Simulation summary

| compound | symmetry | functional | result |
|---|---|---|---|
| Sc₆MnCo₅ | Immm, orthorhombic | r2SCAN meta-GGA | site moments (Mn) 3.68 μB |
| C4H10O | P1 | r2SCAN+rVV10 | nearest neighbours (H–O) 0.98 Å; nearest neighbours (C–H) 1.09 Å |
| VGa3 | I4/mmm | r2SCAN meta-GGA | resistivity times mean free path along worst axis 80.6 ×10⁻¹⁶ Ω m² |
| CdAl₂Te₃Se | P1, triclinic | r2SCAN+rVV10 | calculated least direct gap with spin-orbit coupling 1.99 eV |